Simulation summary

Q: What does r2SCAN+rVV10 give for Tl4TeBr2 (space group I-42d)?
A: The average volume per atom is 33.8 Å³ per atom.